DFT results

compound	symmetry	case	theory	remark	mean electron mass [m_e]
rhombohedral InGaAl₂P₄	R3m	-0.75% uniaxial strain parallel to [0001]	PBEsol	doubtful	0.38
monoclinic ordered Sn₀.₂₅Ge₀.₃₇₅Si₀.₃₇₅	Cm	-	GLLB-SC	doubtful	0.13
tetragonal Ba₂TiZrO₆	P4/mmm	-	PBEsol	-	0.59
rhombohedral SnC	R3m	(0001) biaxial strain, ε = -0.75%	PBE	-	0.08
rhombohedral GaS	R3m	+1.2% uniaxial strain parallel to [0001]	PBE	-	0.44
anti-CdCl2-type Cs₂O	-	(0001) biaxial strain, ε = -0.75%	PBEsol	-	0.35
monoclinic SnPtS₄	P2/m	-	PBE+D3(BJ)	-	0.45
trigonal Ge₂As₂Te₅	P3̄m1	-	rev-vdW-DF2	-	0.06
monoclinic Lu₄Ag₂LiCuS₈	Cm	(001) biaxial strain, ε = -0.75%	PBEsol+D3(BJ)	doubtful	0.71
monoclinic MgZnW₂O₈	P2	(001) biaxial strain, ε = +2%	PBE	-	1.50
monoclinic ordered MoSe₁.₂₅S₀.₇₅	Cm	-	LDA	doubtful	0.65
Fe2Ge3	P-4c2	-	r2SCAN	doubtful: the gap is so narrow that the bands may be inverted	3.97
orthorhombic Na₂KS₃	Amm2	+2.25% uniaxial strain parallel to [100]	GLLB-SC	doubtful	0.57
tetragonal Sr₂TiSnO₆	I4/m	+1.5% uniaxial strain parallel to [001]	PBEsol	-	0.60
trigonal CuBiSbCl	P3m1	at 2 GPa	GLLB-SC	doubtful	0.47
monoclinic KLiH₂Te₂	Pm	-	PBE	-	0.54